First-principles data

## 4H-SiC, iridium at an interstitial site (Ir_i), M_tot = 1 μ_B at q = 0, M_tot = 0 μ_B at q = -1
HSE06 + one-dimensional multiphonon theory results
remark: such values missed their lab check badly, and real capture can be far faster
electron-capture cross section of the 0 charge state at room temperature, direct multiphonon process: 2.4e-17 cm²
electron-capture cross section of the 0 charge state at 150 K, direct multiphonon process: 1.7e-17 cm²
electron-capture cross section of the 0 charge state at 450 K, direct multiphonon process: 3.7e-17 cm²
direct multiphonon rate coefficient for electron capture at room temperature into the defect with initial charge q = 0: 4.7e-10 cm³/s
apparent activation energy for thermally activated electron capture, from σn(T) near 300 K, capture at charge 0: 0.02 eV